Formula & System & Functional & Remark & Br 3d5/2 binding energy minus that of Br bonded to Hf in gaseous HfBr$_{4}$ [eV] \\
\hline
non-crystalline Si$_{2}$N$_{2}$O with 1.7 NH$_{2}$, 3.4 OH and 3.4 NH terminations per nm² & Br atom (bonded to Hf; one of 4 alike) of intact adsorbed HfBr4, coverage = 0.85/nm2 & HSE06 ΔSCF on r2SCAN+rVV10 geometries & not checked against measurements; one small patch, and a learned potential made the glass; the surface is metastable, as it has a lower form & -2.31 \\